[r²SCAN+D3(BJ)-ATM] Ba2GeAs2 (P21/c), Sb substituting for As (site 2 of 2), 1 in 16 (remark: doubtful: it includes the strain energy of another functional's geometry): substitution energy = 0.43 eV
[PBEsol] rock-salt ScSe, Bi_{Sc} defect, site fraction 1/16: substitution energy = 5.23 eV
[MS0] Hf2TiPd4As4 (P1), Zr substituting for Hf (15-fold site), 1 in 6 (remark: doubtful: it includes the strain energy of another functional's geometry): substitution energy = -0.35 eV
[GAM] InAu (P63/mmc, No. 194), Hg_{In} defect, site fraction 1/16 (remark: doubtful: it includes the strain energy of another functional's geometry): substitution energy = 0.68 eV
[r²SCAN] Au2Mg2Ba (I4/mmm, No. 139), Ag_{Au} defect, site fraction 1/10: substitution energy = 1.10 eV
[PBEsol] GaAgTe2 (P-4m2, No. 115), Pb_{Ag} defect, site fraction 1/8: substitution energy = 0.82 eV
[r²SCAN] AuRb4I2Cl (P2/m, No. 10), S_{Cl} defect, site fraction 1/4: substitution energy = 3.28 eV
[PBEsol] MnPtNi2N (P4/mmm), Cr substituting for Mn, 1 in 8 (remark: doubtful: it relaxed to a cell whose proportions differ from the given one's by over 8%): substitution energy = 0.07 eV
[mBEEF] Co3Si (P63/mmc, No. 194), vanadium replacing Si, site fraction 1/6: substitution energy = 0.69 eV
[LDA] As2O3, Si substituting for As (site 2 of 2) in a sheet, 1 in 8 (remark: doubtful: it includes the strain energy of another functional's geometry): substitution energy = -1.26 eV
[r²SCAN+D3(BJ)-ATM] Al3Ti2Hf2 (Cmmm, No. 65), Na_{Hf} defect, site fraction 1/8: substitution energy = 3.12 eV
[BEEF-vdW] RhTaZr2 (P4/mmm, No. 123), Sn_{Ta} defect, site fraction 1/8 (remark: doubtful: it includes the strain energy of another functional's geometry): substitution energy = -0.79 eV
[r²SCAN+rVV10] D022 TaPd3 (I4/mmm), Ag substituting for Ta, 1 in 9 (remark: doubtful: it includes the strain energy of another functional's geometry): substitution energy = 1.64 eV
[PET-OMAD-S (machine-learned potential)] Pb3SnSe2Te2 (P4mm), Li substituting for Sn, 1 in 4 (remark: doubtful: it includes the strain energy of another functional's geometry): substitution energy = -0.97 eV
[SevenNet-0+D3(BJ) (machine-learned potential)] titanite-type CaGe2O5 (C2/c, No. 15), Se_{Ge} defect (6-fold site), site fraction 1/8: substitution energy = 4.77 eV
[HSE06] pyrite-type PdN2 (Pa-3), Li substituting for Pd, 1 in 16 (remark: doubtful: it includes the strain energy of another functional's geometry): substitution energy = -2.13 eV
[HSE06] Cu2Au7 (P-31m, No. 162), Zn_{Au} defect (next to 6 Au and 6 Cu), site fraction 1/21: substitution energy = -0.37 eV
[r²SCAN] ZnGeO3 ilmenite, Cr_{Ge} defect, site fraction 1/8 (remark: doubtful: the run may have ended in a false, metastable or unconverged electronic or spin state): substitution energy = -0.43 eV
[r²SCAN+SOC] NbHf4TiC6 (P3m1, No. 156), Zr_{Hf} defect (site 1 of 4), site fraction 1/16: substitution energy = 0.22 eV
[PBEsol] Cu3Au-type SnNi3, Ag_{Ni} defect, site fraction 1/24: substitution energy = 0.80 eV
[r²SCAN] Al6As5Sb (P-4m2, No. 115), Te_{As} defect (site 3 of 3), site fraction 1/20: substitution energy = 1.42 eV
[SG4] TlLu3C (Pm-3m, No. 221), Sr_{Lu} defect, site fraction 1/24 (remark: doubtful: it includes the strain energy of another functional's geometry): substitution energy = 2.01 eV
[SevenNet-0 (machine-learned potential)] VPdTe4, Bi substituting for V in a sheet, 1 in 6: substitution energy = 1.12 eV
[mBEEF] Ba3SiO5 (I4/mcm, No. 140), Ru_{Si} defect, site fraction 1/4 (remark: doubtful: it includes the strain energy of another functional's geometry): substitution energy = 8.21 eV
[SevenNet-l3i5 (machine-learned potential)] Pt5SSe4Te5 (P3m1), Br substituting for Se (site 4 of 4), 1 in 12 (remark: doubtful: it includes the strain energy of another functional's geometry): substitution energy = 0.10 eV
[PET-OMAD-S (machine-learned potential)] Ti5MgN6 (C2/m, No. 12), Sn_{Ti} defect (site 1 of 3), site fraction 1/15: substitution energy = 6.36 eV
[MACE-MPA-0 (machine-learned potential)] Ga5Mn2Hf (C2/m, No. 12), Ta_{Hf} defect, site fraction 1/4: substitution energy = 1.03 eV
[LDA] Zn6SSe5 (Pmm2, No. 25), Cd_{Zn} defect (site 3 of 4), site fraction 1/24 (remark: doubtful: it includes the strain energy of another functional's geometry): substitution energy = 0.48 eV
[PET-OMAD-S (machine-learned potential)] AlWO4 (Cmmm, No. 65), K_{W} defect, site fraction 1/4: substitution energy = 5.06 eV
[PET-OMat-S (machine-learned potential)] WNbSe3Te (P3m1, No. 156), Br_{Te} defect (site 2 of 2), site fraction 1/6 (remark: doubtful: it includes the strain energy of another functional's geometry): substitution energy = 0.34 eV
[r²SCAN] BiNa2SbO4 (C2, No. 5), F_{O} defect (3-fold site), site fraction 1/16: substitution energy = -0.47 eV
[r²SCAN] RhMoTaTi (F-43m, No. 216), Fe_{Mo} defect, site fraction 1/8: substitution energy = 0.69 eV